Calculated properties

We ran PBE0 on a defect pair of a vacancy on the Zr sublattice and the H interstitial in ordered Hf<sub>0.5</sub>Zr<sub>0.5</sub>O<sub>2</sub> in Pc (ordered alloy) (remark: v_Zr can rearrange into a lower defect) and found that its pair binding energy for V<sub>Zr</sub>[-2] + H<sub>i</sub>[+1] -> (V<sub>Zr</sub>–H<sub>i</sub>)[-1] (isolated defects minus complex) is 1.79 eV and its pair binding energy for V<sub>Zr</sub>[-4] + H<sub>i</sub>[+1] -> (V<sub>Zr</sub>–H<sub>i</sub>)[-3] (isolated defects minus complex) is 2.31 eV.